First-principles data

Within PBEsol0, In₄AlP₂As₃ in I-4m2, tetragonal is found to have a theoretical lowest direct bandgap of 1.780 eV.